Simulation summary

According to r²SCAN shifted to the HSE06 gap+SOC, Cd$_7$ZnTe$_8$ [F$\bar{4}$3m] has a n(0) of 2.70, a high-frequency dielectric constant of 7.28, a refractive index at a wavelength of 589 nm of 3.02, an energy at which direct absorption first reaches 1 per micrometre of 1.42 eV, a theoretical offset of the absorption onset above the band gap of 0.08 eV and an energy at which direct absorption first reaches 10 per micrometre of 2.79 eV.

At the r²SCAN shifted to the HSE06 gap level, K$_2$Pd(CN)$_4$ [P2$_1$/c] shows a n(0) of 1.62, a high-frequency dielectric constant of 2.62, a refractive index at a wavelength of 589 nm of 1.64, a static electronic birefringence of 0.245, a birefringence Δn at 589 nm of 0.260 and an Abbe value of 37.

At the r²SCAN+rVV10 shifted to the HSE06 gap level, Sr$_2$CuO$_2$Br$_2$ [I4/mmm] shows a n(0) of 2.01, a high-frequency dielectric constant of 4.03, a refractive index at a wavelength of 589 nm of 2.10, a static electronic birefringence of 0.227, a birefringence Δn at 589 nm of 0.327 and an Abbe value of 11.

According to r²SCAN shifted to the HSE06 gap, Li$_2$CuAsO$_4$ [Pmn2$_1$] has a n(0) of 1.82, a high-frequency dielectric constant of 3.30, a refractive index at a wavelength of 589 nm of 1.87, a static electronic birefringence of 0.015, a birefringence Δn at 589 nm of 0.020 and an energy at which direct absorption first reaches 1 per micrometre of 2.86 eV.

According to r²SCAN shifted to the HSE06 gap, Y$_2$BiRuO$_8$ [Cmmm] has a n(0) of 2.53, a high-frequency dielectric constant of 6.39, a refractive index at a wavelength of 589 nm of 2.84, a static electronic birefringence of 0.697, a birefringence Δn at 589 nm of 1.069 and an energy at which direct absorption first reaches 1 per micrometre of 1.69 eV.

At the r²SCAN+rVV10 shifted to the HSE06 gap level, C$_6$H$_8$N$_4$O$_2$ [P2$_1$/c] shows a n(0) of 2.38, a high-frequency dielectric constant of 5.66, a static electronic birefringence of 0.859, a birefringence Δn at 589 nm of 3.111, an energy at which direct absorption first reaches 1 per micrometre of 1.23 eV and a theoretical offset of the absorption onset above the band gap of 0.04 eV.

According to r²SCAN+rVV10 shifted to the HSE06 gap, Ba$_3$P$_2$O$_2$S$_6$ [P$\bar{3}$m1] has a n(0) of 2.07, a high-frequency dielectric constant of 4.30, a refractive index at a wavelength of 589 nm of 2.14, a static electronic birefringence of 0.112, a birefringence Δn at 589 nm of 0.138 and an Abbe value of 23.

According to r²SCAN+rVV10 shifted to the HSE06 gap, Ba$_2$Bi$_2$O$_2$Te$_3$ [C2/m] has a n(0) of 3.32, a high-frequency dielectric constant of 11.0, a refractive index at a wavelength of 589 nm of 5.35, a static electronic birefringence of 1.246, a birefringence Δn at 589 nm of 4.310 and an energy at which direct absorption first reaches 1 per micrometre of 1.87 eV.

According to r²SCAN+U shifted to the HSE06 gap, NiGaF$_6$ [R$\bar{3}$] has a n(0) of 1.62, a high-frequency dielectric constant of 2.64, a refractive index at a wavelength of 589 nm of 1.67, a static electronic birefringence of 0.014, a birefringence Δn at 589 nm of 0.018 and an Abbe value of 15.

According to r²SCAN shifted to the HSE06 gap, CsTaP2O8 [C2/m] has a n(0) of 1.67, a high-frequency dielectric constant of 2.77, a refractive index at a wavelength of 589 nm of 1.69, a static electronic birefringence of 0.019, a birefringence Δn at 589 nm of 0.022 and an Abbe value of 37.

According to r²SCAN shifted to the HSE06 gap, K9Y3Si12O32F2 [P-1] has a n(0) of 1.55, a high-frequency dielectric constant of 2.40, a refractive index at a wavelength of 589 nm of 1.56, a static electronic birefringence of 0.011, a birefringence Δn at 589 nm of 0.011 and an Abbe value of 72.

At the r²SCAN+rVV10 shifted to the HSE06 gap level, KMnPuS3 [Cmcm] shows a n(0) of 2.20, a high-frequency dielectric constant of 4.82, a refractive index at a wavelength of 589 nm of 2.32, a static electronic birefringence of 0.257, a birefringence Δn at 589 nm of 0.360 and an energy at which direct absorption first reaches 1 per micrometre of 2.62 eV.